Calculated properties

[LDA] HgTe [F-43m], Ni substituting for Hg, 1 in 16 (remark: doubtful: the moment doesn't fit the electron count, so bands are partly filled on this k-mesh): net spin magnetisation per cell = 0.963 μB, maximum site-projected spin moment = 0.570 μB
[PBEsol] MgIrO4 [P21/c], (001) surface, 5.0 Å film: E_vac − E_F = 5.73 eV
[LDA] Cd4AsSe2I [I-42m], (1 0 0)-oriented surface, 6.2 Å thin film (remark: doubtful: it includes the strain energy of another functional's geometry): surface energy γ = 0.43 J m⁻²
[LDA] RbKCaH4 [I4mm], (1 0 0)-oriented surface, 11.0 Å thin film: VBM depth below vacuum = 4.08 eV
[HSE06] CdZn7SeTe7 [Pm], neutral V_Te (site 3 of 7), 32-site supercell, all Δμ = 0 relative to the elemental phases (remark: doubtful: it includes the strain energy of another functional's geometry): defect formation energy = 3.35 eV
[HSE06] Lu2TlF7 [Cmmm], (100) surface, 6.9 Å film: mean NN distance = 2.214 Å, z_max − z_min of the slab's atomic positions = 6.304 Å, shortest nearest-neighbor distance = 2.075 Å
[r²SCAN] SrCa3Ag4 [P4/mmm]: theoretical density = 5.057 g/cm^3, mean NN distance = 3.210 Å, unit cell dimension a = 5.310 Å, unit-cell edge length c = 7.445 Å, Ag–neighbour distance averaged over the 14 closest atoms = 3.458 Å
[r2SCAN+SOC] Mg3Y3Pt2Al [P-62m]: volume per atom = 21.9 Å³/atom